Calculated properties

DFT (r2SCAN) gives polar orthorhombic (Pca21) ZrO2 with Ga on 6.25% of the cation sites, Sc on 6.25% of the cation sites and compensating vacancies on 3.12% of the O sites (stress-free, one quasi-random Zr28Ga2Sc2O62 cell) (remark: not checked against measurements; the polar phase is strongly distorted) a calculated band gap (counting any defect levels) of 4.29 eV.